amorphous InGaZnO4 (a-InGaZnO4), Zn atom (bonded to 4 O; 3.72 Å from the defect) at an O vacancy (charge +2; the missing O was bonded to 3 In and 1 Zn; nearest metals In at 2.2 Å, Zn at 2.3 Å, In at 2.4 Å, In at 2.6 Å and Ga at 3.1 Å) | r2SCAN (remark: not checked against measurements; a learned potential made the glass; without the cell's charged background, about 0.2 eV higher per unit of positive charge; with the core hole its sign may differ) | initial-state Zn 1s core-level shift (CLS) from the mean Zn binding energy in the defect-free film: 0.41 eV | initial-state Zn 1s core-level binding energy shift relative to the same atom in the defect-free structure: 0.33 eV